Calculated properties

## Ni substituting for Al at the coincidence interface of RuAl(110) with Ti-terminated TiN(111), one solute atom per 1.64 nm², matched at 13:21 surface cells, rotated by 11.3°, TiN strained by 1.7% and -1.2%
RPBE results
remark: not checked against measurements; an idealized interface, with no sites tried inside the TiN
E_seg at the most stable segregation site, relative to a substitutional site in bulk RuAl (negative if bound): -0.37 eV

## gas-phase dissociative electron attachment e⁻ + MgCl(NEtMe) → MgCl + NEtMe⁻
B2GP-PLYP-D3(BJ)//ωB97X-D3(BJ) results
remark: not checked against measurements
thermodynamic threshold energy at 0 K: 2.33 eV

## reaction Ru(hfac)2(CO)2(g) + 5 H2(g) + 6 O2(g) → Ru(s) + 6 CO2(g) + 6 CO(g) + 12 HF(g), hfac: hexafluoroacetylacetonate
rev-vdW-DF2 results
remark: this method missed its lab check, putting depositions too far uphill
electronic reaction energy ΔEr: -23.78 eV
reaction free energy at 200 °C with each gas at 1 bar: -32.89 eV
reaction free energy at 300 °C with each gas at 1 bar: -34.80 eV
reaction free energy at 400 °C with each gas at 1 bar: -36.71 eV

## crystalline germanium (Fd-3m) with 3.4×10²⁰ cm⁻³ of beryllium impurities occupying 0.781% of the lattice sites, periodic dopants in the neutral charge state, undoped r2SCAN lattice vectors, spin-orbit effects omitted, bottom of the conduction band taken at L
TASK on r2SCAN geometries results
remark: the same calculation in HSE06 missed its lab check
blue shift of the absorption edge of the undoped host at the same hole concentration in jellium: 0.668 eV
optical effective mass of the undoped host with the same number of holes in a jellium background: 0.268 m0
unscreened intraband plasma energy ħω_p of the undoped host cell charged with an equal number of holes in jellium: 1.87 eV

## dried amorphous SiO2, with strained, exposed Si and 1.4 free OH per nm², C atom (in C2H6N; bonded to 3 H and N; one of 2 alike) of reacted Ta(NMe2)5 (split into C8H24N4Ta (on O) and C2H6N (on Si)), coverage 0.69 per nm²
r2SCAN ΔSCF on r2SCAN+rVV10 geometries results
remark: not checked against measurements; one small patch, and a learned potential made the glass; the surface is metastable, as it has a lower form; other products may be lower
shift of the C 1s binding energy relative to C bonded to 3 H and N in gaseous Ta(NMe2)5: 0.91 eV

## monoclinic HfO2 (P21/c), complex of a Zr atom occupying a Hf lattice site and a W atom occupying a Hf lattice site, charge 0, spin 1, about C1 symmetry, nucleus: Hf with 7 O at 2.04 to 2.25 Å, 3.41 Å from the atom with the most spin
r2SCAN on HSE06 geometries results
remark: hardly checked against measurements for such a metal; the isotropic part lacks core polarization
Hf-177 isotropic HFCC: 8.46 MHz
¹⁷⁷Hf anisotropic hyperfine parameter b (A∥ = a + 2b): 0.27 MHz

## GaAs(110) surface with each top-layer Ga capped by one OH and each top-layer As by one H, band of the torsion of OH bonded to Ga (mixed with the skeletal bend at Mo bonded to Cl and three O; the 3rd highest in wavenumber of 3 such; one mode per cell) at the reacting site after the step O-H* + MoO2Cl2 → O-MoO2Cl* + HCl, 1.4 nm² surface cell
r2SCAN+rVV10 results
remark: the product may have lower forms; less sure, as it couples to atoms that were held
vibrational frequency in the harmonic approximation: 323 1/cm
harmonic frequency ω of the deuterated analog (D for H): 243 1/cm

## third TS in the aqueous-phase acid hydrolysis of the Si-N bond of Si(NHSiH3)2(NH2)-NHSiH3 (a cluster model of silicon nitride) with H3O⁺, 3 further explicit waters, etchant at 1 mol/L, associative path; at this point: 2 H transfers
ωB97M-V/SMD//B3LYP-D4 results
bond order (Wiberg) of the Si–N linkage to the departing fragment: 0.76
partial charge on the central Si from IAO population analysis: 1.71 e
IAO charge q(N) of the leaving atom: -1.17 e

## restructured, hydroxylated tetragonal-phase SrTiO3(001) slab, SrO-terminated, with OH bridging pairs of Sr and lattice OH, with 5.0 HF per square nanometre adsorbed, 1.21 nm² supercell
r2SCAN+rVV10 results
remark: a rebuilt layer, which a real surface needn't reach; from a provisional projection
initial mean ICOHP of the O–Sr back bonds that survive modification, for surface O that ends up lifted and bonded to 1 added H: -0.95 eV
post-modification average ICOHP of the intact back-bonds to Sr from a raised surface O coordinated to 1 added H: -0.73 eV

## GaSb (F-43m), recoil event initiated on the antimony sublattice, 144-atom simulation box at 0 K, 4 bonded Ga neighbours, knock-on along [0.32 -0.48 1] at 26° to the direction towards one of them, Ga atom 2.4 Å forward along the recoil axis and 1.2 Å off it
r2SCAN molecular dynamics results
remark: not checked against measurements; from the kinematics of one head-on collision with a free atom
threshold H ion energy for any lasting displacement damage: 350 eV
threshold He ion energy for any lasting displacement damage: 92.5 eV
threshold B ion energy for any lasting displacement damage: 38.1 eV
threshold F ion energy for any lasting displacement damage: 24.4 eV
threshold Ar ion energy for any lasting displacement damage: 15.3 eV
threshold As ion energy for any lasting displacement damage: 12.1 eV

## amorphous Al2O3 with 7.2 F atoms/nm², surface Al atom (bonded to F and 3 O, and to C of the adsorbate; 1.4 Å below the adsorbate-free surface's top heavy atom) beside intact adsorbed GaEt3, surface coverage 0.90 nm⁻²
HSE06 ΔSCF on r2SCAN+rVV10 geometries results
remark: its lab check passed, but had no case like this; one small patch, and a learned potential made the glass; the surface is metastable, as it has a lower form; its calibration, in a metal, may not carry over; a bond of the surface opens
Al 2p3/2 binding energy (referenced to the vacuum level of the adsorbate-free surface, calibrated to one measured line): 81.69 eV

## reaction Mo(CH2CHCH2)Cp(CO)2* → Mo(cyclo[CCHCHCHCH])(CH2CHCH2)(CO)2* + H* on Mo(110) precovered with 4.6 O per nm², supercell area of 1.75 nm²
rev-vdW-DF2 results
remark: the barrier may be too high, as the path starts above the reactants' lowest state
transition-state C–H bond length for the bond being broken: 1.49 Å
magnitude of the TS imaginary frequency with the slab atoms held fixed: 875 1/cm
net adsorbate charge at the transition state from Bader analysis: -3.14 e
change in forward activation energy on including zero-point energy: -0.19 eV

## diamond(111) with 1 ML of H (one on each surface C atom), gain peak (mostly the C-H stretch of CH bonded to three C; the lower in wavenumber of 2 such) in the infrared difference spectrum (after less before, reacting groups only, field normal to the surface, 20 cm-1 line width) of the step C-H* + Hf(NMe2)4 → C-Hf(NMe2)3* + HNMe2, 0.9 nm² surface cell
r2SCAN+rVV10 results
remark: the product may have lower forms
vibrational frequency in the harmonic approximation: 2848 1/cm

## vitreous LaAlO3, reaction Al-O + NH3 → Al-NH2 + H-O of one molecule with one Al-O bond, single site picked for low TS energy, d(Al–O) = 1.78 Å, attacked Al coordination 4 O, leaving O coordination 2 Al + 2 La, angles to the bond at that O = 99°, 109°, 136°
r2SCAN+rVV10 results
remark: a learned potential made the glass; other bonds change too; includes a lasting rearrangement of the glass
ZPE correction to the energy of the reactant complex (relative to the isolated molecule and pristine glass): 0.13 eV
zero-point energy correction to the transition-state energy relative to the free gas and the empty glass: -0.02 eV
zero-point contribution to the energy of reaction (referenced to the isolated molecule and pristine glass): 0.08 eV

## amorphous In-Ga oxide (In:Ga = 1:2), In atom (with a share of the trapped electrons; neighbours O at 2.14, 2.23, 2.25 and 2.30 Å; nearest metal Ga at 2.77 Å; 2.23 Å from the defect) at an O vacancy holding one H (charge -1; as H on metal; the missing O was bonded to 3 Ga; nearest metals Ga at 1.6 Å, In at 2.2 Å, Ga at 2.3 Å, Ga at 2.9 Å and Ga at 3.4 Å)
r2SCAN ΔSCF results
remark: not checked against measurements; a learned potential made the glass; metals trap two of the electrons, and in HSE06 such forms are almost never as stable as charge +1; without the cell's charged background, about 0.2 eV higher per unit of positive charge
In 3d core-level binding energy shift relative to the In average in the defect-free film: -0.50 eV

## the reaction SiH2Cl2* → SiHCl2* + H* on Si-terminated NbSi2(10-12) precovered with 5.2 I per nm², 1.53 nm² cell
harmonic transition-state theory on optB88-vdW//rev-vdW-DF2 results
remark: the same calculation in rev-vdW-DF2 missed its lab check on clean surfaces' barriers; the layer rearranges into a higher form than its reference, and a lower one may exist; the barrier may be far too high, as the top wasn't joined to the reactant; no saddle, as the path falls straight to the products
log10 of the reverse rate coefficient in s⁻¹ per surface site at 300 °C, for unit coverages of the reacting species: 5.1

## clean Pt(111) single-crystal surface, ordered monolayer of C6H6O (R-OH → RO* + ½ H2, R = phenyl)
BEEF-vdW on rev-vdW-DF2 geometries results
remark: not checked against measurements; a small difference, which magnifies errors
differential reaction energy per molecule from 3.75 to 4.28 molecules/nm² (negative = favorable): 1.5 eV
differential reaction energy per molecule from 4.28 to 5.00 molecules/nm² (negative = favorable): 1.4 eV

## c-In2O3, Bi atom occupying an In lattice site, C2 site of the In sublattice, net charge +2, 1x10^20 defects per cm^3, ignoring scattering by free electrons and holes
PBEsol (partly with r2SCAN force constants) + T-matrix and Boltzmann transport results
remark: the same calculation in r2SCAN missed its lab check on dopants that give free carriers
lattice thermal conductivity κL at 300 K in the mass-only approximation for defect scattering: 11.7 W/(m K)

## diffusion of the pair of substitutional S and a vacancy on Si sites along the (112)[1-10] symmetric tilt grain boundary in C11b MoSi2
DFT (PBEsol) results
remark: not checked against measurements
energy barrier to migration along [1-10]: 2.40 eV
energy barrier to migration along [11-1]: 3.23 eV
migration barrier along the easiest direction, referenced to bulk: 1.28 eV
migration barrier in the easiest direction minus the bulk's, plus the segregation energy: -1.07 eV

## 4H-SiC, Se atom occupying a C lattice site, 4H polytype, charge +1, spin 1/2, on the hexagonal site of C, about Cs symmetry, nucleus: Se with 4 Si at 2.24 to 2.35 Å, part of the defect, 2.35 Å from the atom with the most spin
DD-PBE0 on HSE06 geometries results
spin density integrated over the atom's Voronoi cell: 0.021 electrons

## CO on the Si-terminated (111) surface of NiSi2 precovered with 15.6 Ni/nm², supercell area of 1.15 nm²
rev-vdW-DF2 results
net charge of the adsorbed species by Bader analysis: -0.18 e
adsorption-induced work function change: 0.11 eV
highest harmonic vibrational frequency of the adsorbate: 2017 1/cm

## bare TiSi2 (001) substrate (C54 phase), surface Si atom (bonded to 2 Si and 4 Ti, and to Si of the adsorbate; 0.1 Å above the adsorbate-free surface's top heavy atom) beside reacted SiMe2Cl2 (split into C2H6ClSi (on Si and Ti) and Cl (on Ti)), surface coverage 0.64 nm⁻²
RPBE ΔSCF on r2SCAN+rVV10 geometries results
remark: its lab check passed, but had no case like this; the thin slab distorts; the surface is metastable, as it has a lower form; other products may be lower
Si 2p3/2 core-level binding energy relative to EF (calibrated against one experimental peak): 99.29 eV
Si 2p3/2 BE shift from the substrate signal: 0.21 eV

## gaseous In(vinyl)3, name: trivinylindium
binary-encounter-Bethe (BEB) theory on G0W0 levels//ωB97X-D3(BJ) results
remark: not checked against measurements
electron-impact TICS at 10 eV: 0.122 Å²
electron-impact TICS at 12 eV: 1.49 Å²
electron-impact TICS at 15 eV: 3.89 Å²
electron-impact TICS at 20 eV: 8.31 Å²
electron-impact TICS at 30 eV: 14.6 Å²
electron-impact TICS at 50 eV: 19.6 Å²

## freestanding (110)-oriented rutile TiO2 (P42/mnm) film 6 cation layers thick, unpassivated slab, 2×1 in-plane supercell, 1 Be in place of Ti and 1 missing O per 38 Å², dopants in the second cation plane
one-shot HSE06 on r2SCAN+rVV10 orbitals and geometries results
remark: not checked against measurements
solution energy (taking up wurtzite BeO and giving off rutile TiO2): 2.068 eV per Be

## substitutional Sb on the W site in amorphous W64B20N16, average over sites
PBEsol on r2SCAN geometries results
remark: not checked against measurements; a learned potential made the glass
substitutional formation energy referenced to bulk Sb and bulk W: 2.64 eV

## RuAl (Pm-3m), K migration by the vacancy mechanism, on Al's site, paired with a vacancy of Al
r2SCAN meta-GGA results
remark: a structure wasn't relaxed in its final electronic state; in the lowest pair an atom of Ru has filled the Al vacancy and left its own site empty
Bader charge of K in the lowest-energy configuration: 0.49 e
magnetic moment of K in the lowest-energy state: 0 Bohr magnetons
relaxation volume Ω_rel of the lowest-energy state: 8.6 Å3
shortest K–Ru interatomic distance in the most stable configuration: 2.59 Å
shortest K–Al interatomic distance in the most stable configuration: 2.74 Å

## Ir (Fm-3m), pair of Mn atoms, each substituting for Ir,, supercell size: 108 sites
r2SCAN meta-GGA results
distance between the two manganese atoms in the most energetically favorable arrangement found: 4.72 Å

## hydroxylated wurtzite ZnO(0001), with 5.6 bridging OH per nm², surface Zn atom (bonded to 3 O, and to O of the adsorbate; 1.2 Å below the adsorbate-free surface's top heavy atom; one of 2 alike) beside intact adsorbed H2O2, coverage 0.92 per nm²
r2SCAN+rVV10 results
remark: the slab has an unscreened polarization field; at best metastable, as a reacted form is lower; a bond of the surface opens
shortest Zn–O bond length: 2.00 Å
longest Zn–O bond: 2.02 Å
Zn–O(ads) bond length: 2.09 Å

## ZnTe (F-43m), [100] tensile deformation with full transverse and shear relaxation
r2SCAN meta-GGA results
initial modulus of elasticity: 45 GPa

## sixfold-coordinated site on GaF3(01-12), reaction Ga(NMe2)* + F* + Ga(NMe2)3(g) → Ga(NMe2)2* + GaF(NMe2)2(g) at a top Ga atom (originally bonded to 6 F), 2.01 nm² supercell
r2SCAN+rVV10 results
remark: not checked against measurements; a state may be metastable
reaction energy of the ligand's uptake: -0.33 eV

## ZnO with 8.33% cation-site Ca doping in the layered-hexagonal (h-BN-type) phase, layers held planar, εxx = εyy = -2% referred to the wurtzite phase's (0001) plane, one SQS realization, Zn44Ca4O48
DFT-LDA results
remark: not checked against measurements
unit-cell dimension a: 3.166 Å
c-axis lattice constant: 5.328 Å

## V2N (P-31m), dissolved Hf, rich limits set by the pure elements or spontaneous vacancies, ignoring other compounds
optB86b-vdW on r2SCAN geometries results
remark: the same calculation in r2SCAN missed its lab check
equilibrium Ea for V-vacancy-assisted diffusion from the ground-state site, V-rich: 5.22 eV
equilibrium activation energy for diffusion by the V vacancy mechanism, relative to its most stable site (N-rich limit): 3.57 eV